DFT results

[harmonic transition-state theory on rev-vdW-DF2] surface reaction CHCHCC_ads → CHCC_ads + CH_ads at the Si/Ti-terminated (0001) surface of Ti5Si3 (remark: this method missed its lab check on barriers; the program warned about an electronic state; a much lower path may exist): log10 of the forward rate constant in s⁻¹ (200 °C) = -2.9, log10 of the forward rate constant in s⁻¹ (300 °C) = -0.1, log10 of the forward rate constant in s⁻¹ (400 °C) = 1.9, log10 of the backward rate constant in s⁻¹ (300 °C, per site at unit coverages) = -7.8
[harmonic transition-state theory on optB88-vdW//rev-vdW-DF2] the reaction AlH(CH3O)* → AlH* + CH3O* on Al-terminated D023-ZrAl3(110) (remark: the same calculation in rev-vdW-DF2 missed its lab check on barriers): log10 of the forward rate constant in s⁻¹ (200 °C) = 5.8, log10 of the forward rate constant in s⁻¹ (300 °C) = 7.0, log10 of the forward rate constant in s⁻¹ (400 °C) = 7.8, log10 of the backward rate constant in s⁻¹ (300 °C, per site at unit coverages) = 8.6
[harmonic transition-state theory on optB88-vdW//rev-vdW-DF2] dissociation of Si2H6* into SiH3SiH2* and H* on the Si-terminated (112) surface of tetragonal WSi2 precovered with 9.6 Si/nm², surface cell area 1.24 nm² (remark: the same calculation in rev-vdW-DF2 missed its lab check on clean surfaces' barriers; the surface itself rearranges): log10 of the forward rate constant in s⁻¹ (200 °C) = 6.7, log10 of the forward rate constant in s⁻¹ (300 °C) = 7.5, log10 of the forward rate constant in s⁻¹ (400 °C) = 8.1, log10 of the backward rate constant in s⁻¹ (300 °C, per site at unit coverages) = 2.9, log10 of the reaction probability per collision from the gas (300 °C) = -1.8
[harmonic transition-state theory on RPBE//rev-vdW-DF2] step MoO2I2* + H* → MoO2I* + HI* on Mo(110) with a preadsorbed H coverage of 10.7 nm⁻², surface cell area 1.12 nm² (remark: it may split as it lands; the path's real top is probably higher; only an estimate, as no saddle converged; may be too fast, as any rise to the separated fragments isn't counted): log10 of the forward rate constant in s⁻¹ (200 °C, per site at unit coverages) = -12.5, log10 of the forward rate constant in s⁻¹ (300 °C, per site at unit coverages) = -8.0, log10 of the forward rate constant in s⁻¹ (400 °C, per site at unit coverages) = -4.8